A Ga atom (neighbours O at 1.86, 1.92, 1.93 and 2.15 Å; H at 1.54 Å; nearest metal Ga at 3.04 Å; 1.54 Å from the defect) at interstitial H (charge -1; as H on metal; nearest metals Ga at 1.5 Å, Ga at 2.3 Å, Ga at 2.9 Å, Ga at 3.3 Å and In at 3.4 Å) in amorphous In-Ga oxide (In:Ga = 1:5) was studied in HSE06 ΔSCF on r2SCAN geometries (remark: not checked against measurements; a learned potential made the glass; usually not the lowest form at this charge; without the cell's charged background, about 0.2 eV higher per unit of positive charge), where its core-electron binding energy shift ΔCEBE of Ga 2p from the Ga mean in the defect-free film equals -0.49 eV.